formula  system  method  remark  change in vacuum level on surface modification, aligned to the potential in the slab interior [eV]
rearranged bare (0001)-oriented beta-Si₃N₄ surface that has adsorbed 6.0 × 10¹⁴ HF molecules/cm²  1.50 nm^2 surface supercell  RPBE//r²SCAN+rVV10  a rebuilt layer, which a real surface needn't reach  -0.30
initially bare tetragonal SrTiO3(001), TiO2-ended, after adsorbing 0.8 HBr per nm²  1.21 nm² cell  RPBE//r²SCAN+rVV10  -  0.66
initially bare GaN(10-10), after replacing 2 N by 3 O at 2.0 places per nm²  0.99 nm² cell  HSE06//r²SCAN+rVV10  -  1.03
partially F-substituted Si(100)-(2×1):Br (one Br per dimer atom, 3.4 Br nm⁻² exchanged for F)  1.18 nm^2 surface supercell  r²SCAN+rVV10  this method missed its lab check on level shifts  0.30
HBr-treated amorphous Al₂O₃ (bare before treatment, 2.7 HBr/nm² adsorbed)  1.11 nm^2 surface supercell  HSE06//r²SCAN+rVV10  a rebuilt layer, which a real surface needn't reach; one patch of a glass that a learned potential made  0.04
α-quartz SiO2(0001) with 9.7 F per nm², after adsorbing 2.8 HF per nm²  1.44 nm² cell  r²SCAN+rVV10  a rebuilt layer, which a real surface needn't reach  0.01
partially Br-substituted Ge(100)-(2×1):H (one H per dimer atom, 4.7 H nm⁻² exchanged for Br)  1.28 nm^2 surface supercell  r²SCAN+rVV10  this method missed its lab check on level shifts  1.12
initially bare GaAs(110), after adsorbing 3.0 Br per nm²  1.35 nm² cell  rev-vdW-DF2//r²SCAN+rVV10  a rebuilt layer, which a real surface needn't reach; r2SCAN+rVV10 missed its lab check on level shifts  0.74
4H-SiC(0001̄) with one H per top C atom, after an uptake of 6.1 H nm⁻²  0.98 nm^2 surface supercell  rev-vdW-DF2//r²SCAN+rVV10  a rebuilt layer, which a real surface needn't reach; on the hexagonally stacked one of this polytype's two terraces; r2SCAN+rVV10 missed its lab check on level shifts  0.38
fluorinated rutile GeO2(110), with 5.6 terminal F and 5.6 bridging F per nm², after adsorbing 1.9 HF per nm²  1.07 nm² cell  rev-vdW-DF2//r²SCAN+rVV10  sensitive to the slab's thickness  0.27
rutile SnO₂(110), initially clean, with 3.1 adsorbed H per nm²  1.29 nm^2 surface supercell  RPBE//r²SCAN+rVV10  a rebuilt layer, which a real surface needn't reach; electrons probably enter the slab's conduction band, so it's sensitive to the cell and method; sensitive to the slab's thickness  -1.72
initially bare Si0.5Ge0.5(100), with buckled dimers (p(2×2)), after adsorbing 8.2 Br per nm²  1.23 nm² cell  r²SCAN+rVV10  a rebuilt layer, which a real surface needn't reach; one random arrangement of the alloy; this method missed its lab check on level shifts  0.26